Simulation summary

Calculations on ordered Ga0.5Al0.5N in R-3m (P = 1.5 GPa) with r²SCAN (remark: without LO-TO splitting) yield a top optical phonon of 721 cm⁻¹.

Calculations on GeVCSn in Cc (at 5 GPa) with PET-OMAD-S (machine-learned potential) yield a lowest optical phonon at the zone centre (negative if imaginary) of 68.36 cm⁻¹.

With HSE, we obtain for CaTe in Pm-3m a calculated smallest direct gap of 0.400 eV.

With BEEF-vdW, we obtain for InGaP2O8 in C2 a calculated band gap of 3.55 eV.